crystal & system & method & remark & result \\
\hline
gaseous BMe2(OSiH3) & name: dimethyl(siloxy)borane & ωB97X-D3(BJ) & - & distance from central B to ligand C 1.575 Å; distance between the boron and oxygen atoms 1.374 Å; angle subtended at B by two C atoms 122 deg; smallest C–B–O bond angle 118 deg; maximum bond angle θ(C-B-O) 120 deg \\
gaseous BMe2(PH3) & name: dimethyl(phosphine)boron & ωB97X-D3(BJ) & - & distance from central B to ligand C 1.589 Å; distance between the boron and phosphorus atoms 1.856 Å; angle subtended at B by two C atoms 123 deg; θ_C-B-P 118 deg \\
the reactant complex of the gas-phase ligand exchange SiH(CH3)3 + BH3 → SiH2(CH3)2 + BH2CH3 & singlet & ωB97X-D3(BJ) & - & B–C distance (bond formed in the reaction) 3.17 Å; B-C MBO (bond formed on reaction) 0.00 \\
gaseous BMe2(NEtMe) & - & PBE0-D3(BJ) & - & B-C bond distance, center to ligand 1.586 Å; B-N bond distance, center to ligand 1.405 Å; IAO atomic charge at the B center 0.32 e; Bader charge of the central B atom 2.05 e \\
gaseous BEt2Cl⁺ & doublet, cation of: chlorodiethylborane & ωB97X-D3(BJ) & - & distance from central B to ligand C 1.640 Å; distance between the boron and chlorine atoms 1.677 Å; angle subtended at B by two C atoms 108 deg; θ_C-B-Cl 126 deg \\
gaseous BMe2Cl⁺ & doublet, cation of: chlorodimethylborane & ωB97X-D3(BJ) & - & distance from central B to ligand C 1.638 Å; distance between the boron and chlorine atoms 1.665 Å; angle subtended at B by two C atoms 106 deg; θ_C-B-Cl 127 deg \\
gaseous BMe3(OH2) & - & PBE0-D3(BJ) & - & B-C bond distance, center to ligand 1.601 Å; B-O bond distance, center to ligand 1.843 Å; IAO atomic charge at the B center 0.31 e; Bader charge of the central B atom 2.00 e \\
gaseous B(CO)⁻ & triplet, anion of: carbonylboron & ωB97X-D3(BJ) & - & distance between the boron and carbon atoms 1.459 Å \\
gaseous BMe2I⁻ & doublet, anion of: iododimethylborane & ωB97X-D3(BJ) & the ion is at best metastable & distance from central B to ligand C 1.598 Å; distance between the boron and iodine atoms 2.331 Å; angle subtended at B by two C atoms 119 deg; θ_C-B-I 109 deg \\
gaseous BMe2(SiMe3) & - & PBE0-D3(BJ) & - & B-C bond distance, center to ligand 1.563 Å; B-Si bond distance, center to ligand 2.033 Å; IAO atomic charge at the B center 0.12 e; Bader charge of the central B atom 0.78 e \\
gas-phase formation of BCl₂CH₂CH₃ and Al(C₂H₅)₂Cl from BCl₃ and Al(C₂H₅)₃ via ligand exchange & - & ωB97X-D3(BJ) & - & distance between the newly bonded B and C atoms in the first product 1.56 Å; Mayer bond order of the first product's new boron–carbon bond 1.15; net atomic charge of B in the first product by Hirshfeld partitioning 0.18 e; length of the newly formed Al–Cl bond in the second product 2.11 Å; Mayer's bond order for the new aluminum-chlorine bond in the second-listed product 1.14; Hirshfeld (stockholder) charge on the second product's Al atom 0.56 e \\
gaseous BEtCl2⁺ & doublet, cation of: dichloro(ethyl)borane & ωB97X-D3(BJ) & - & distance from central B to ligand C 1.855 Å; distance from central B to ligand Cl 1.676 Å; θ_C-B-Cl 112 deg; angle subtended at B by two Cl atoms 136 deg \\
gaseous BMeI2⁻ & doublet, anion of: diiodo(methyl)borane & ωB97X-D3(BJ) & - & distance between the boron and carbon atoms 1.590 Å; distance from central B to ligand I 2.243 Å; θ_C-B-I 113 deg; angle subtended at B by two I atoms 111 deg \\
gaseous BMe2⁺ & singlet, cation of: dimethylboron & ωB97X-D3(BJ) & - & distance from central B to ligand C 1.479 Å; angle subtended at B by two C atoms 180 deg \\
gaseous B(CF3)2 & name: bis(trifluoromethyl)boron & ωB97X-D3(BJ) & - & distance from central B to ligand C 1.601 Å; angle subtended at B by two C atoms 124 deg \\
gaseous [BMe2(NH2)]2 & - & PBE0-D3(BJ) & - & B-C bond distance, center to ligand 1.600 Å; B-N bond distance, center to ligand 1.611 Å; IAO atomic charge at the B center 0.31 e; Bader charge of the central B atom 2.05 e; spacing between the two central atoms 2.248 Å \\
gaseous BMe2(OiPr) & - & PBE0-D3(BJ) & - & B-C bond distance, center to ligand 1.570 Å; B-O bond distance, center to ligand 1.358 Å; IAO atomic charge at the B center 0.47 e; Bader charge of the central B atom 2.12 e \\
gas-phase formation of BH(CH₃)₂ and AlH₂(CH₃) from B(CH₃)₃ and AlH₃ via ligand exchange & - & ωB97X-D3(BJ) & - & R_B–C (reacting bond in reactant 1) 1.58 Å; MBO(B–C) for the reacting bond in the first reactant 1.19; atomic charge of B in the first reactant from Hirshfeld population analysis 0.20 e; Al–H bond length (reacting bond, second reactant) 1.59 Å; MBO of the reacting Al–H bond in reactant 2 0.95; Hirshfeld (stockholder) charge of aluminum in the second reactant 0.49 e \\
gaseous [B(tBu)3]2 & - & PBE0-D3(BJ) & - & B-C bond distance, center to ligand 1.626 Å; IAO atomic charge at the B center 0.33 e; Bader charge of the central B atom 1.87 e; spacing between the two central atoms 5.410 Å \\
gaseous BMe2(NH3) & name: amminedimethylboron & ωB97X-D3(BJ) & - & distance from central B to ligand C 1.596 Å; distance between the boron and nitrogen atoms 1.640 Å; angle subtended at B by two C atoms 120 deg; θ_C-B-N 108 deg \\
gaseous BMe3(NHMe2) & - & PBE0-D3(BJ) & - & B-C bond distance, center to ligand 1.621 Å; B-N bond distance, center to ligand 1.688 Å; IAO atomic charge at the B center 0.18 e; Bader charge of the central B atom 1.95 e \\
gaseous BMe(NH3)⁺ & doublet, cation of: ammine(methyl)boron & ωB97X-D3(BJ) & - & distance between the boron and carbon atoms 1.522 Å; distance between the boron and nitrogen atoms 1.561 Å; θ_C-B-N 123 deg \\
ligand-exchange intermediate for Rh(CH₂CHCH₂)₃(g) + BCl₃(g) → Rh(CH₂CHCH₂)₂Cl(g) + BCl₂CH₂CHCH₂(g) & in the singlet state, with the new bonds and those yet to be cleaved & ωB97X-D3(BJ) & - & B–C distance (bond formed in the reaction) 1.60 Å; B-C MBO (bond formed on reaction) 1.06 \\
product-side complex on the gas-phase ligand-exchange pathway from B(CH₃)₃ + BH₃ to BH(CH₃)₂ + BH₂CH₃ & singlet state & ωB97X-D3(BJ) & - & B–C distance (bond broken in the reaction) 2.99 Å; boron-carbon bond order from Mayer analysis for the bond that the reaction breaks 0.00; B–H distance (bond broken in the reaction) 1.31 Å; boron-hydrogen bond order from Mayer analysis for the bond that the reaction breaks 0.49; B–H distance (bond formed in the reaction) 1.34 Å; B-H MBO (bond formed on reaction) 0.45 \\
gaseous BMe(NEtMe)⁻ & singlet, anion of: (ethylmethylamido)(methyl)boron & ωB97X-D3(BJ) & more diffuse functions might bind the anion more; the ion is at best metastable & distance from central B to ligand C 1.619 Å; distance between the boron and nitrogen atoms 1.440 Å; θ_C-B-N 113 deg \\
gaseous BMe(NMe2)2⁺ & doublet, cation of: bis(dimethylamino)(methyl)borane & ωB97X-D3(BJ) & - & distance from central B to ligand C 1.575 Å; shortest center-to-ligand B-N distance 1.376 Å; largest B–N separation between centre and ligand 1.531 Å; smallest C–B–N bond angle 114 deg; maximum bond angle θ(C-B-N) 128 deg; angle subtended at B by two N atoms 117 deg \\
gaseous BMe2(OSiMe3) & name: dimethyl(trimethylsiloxy)borane & ωB97X-D3(BJ) & - & distance from central B to ligand C 1.587 Å; distance between the boron and oxygen atoms 1.364 Å; angle subtended at B by two C atoms 121 deg; smallest C–B–O bond angle 118 deg; maximum bond angle θ(C-B-O) 121 deg \\
gaseous BMe(PH3)⁻ & doublet, anion of: methyl(phosphine)boron & ωB97X-D3(BJ) & - & distance between the boron and carbon atoms 1.617 Å; distance between the boron and phosphorus atoms 1.833 Å; θ_C-B-P 115 deg \\
transition state of the gas-phase ligand exchange Pt(MeCp)(CH3)3 + BCl3 → Pt(MeCp)(CH3)2Cl + BCl2CH3 & on the singlet surface & ωB97X-D3(BJ) & - & B-C distance (forming bond) 1.60 Å; forming-bond B-C Mayer BO 1.10 \\
ligand-exchange intermediate for Ga(C₂H₅)₃(g) + BH₃(g) → GaH(C₂H₅)₂(g) + BH₂CH₂CH₃(g) & in the singlet state, with the new bonds and those yet to be cleaved & ωB97X-D3(BJ) & - & B–C distance (bond formed in the reaction) 1.68 Å; B-C MBO (bond formed on reaction) 0.84 \\
gaseous [BMe2(NMe2)]2 & - & PBE0-D3(BJ) & - & B-C bond distance, center to ligand 1.608 Å; B-N bond distance, center to ligand 1.632 Å; IAO atomic charge at the B center 0.26 e; Bader charge of the central B atom 2.02 e; spacing between the two central atoms 2.254 Å \\
gaseous BMe(NMe3)⁺ & doublet, cation of: methyl(trimethylamine)boron & ωB97X-D3(BJ) & - & distance from central B to ligand C 1.531 Å; distance between the boron and nitrogen atoms 1.534 Å; θ_C-B-N 126 deg \\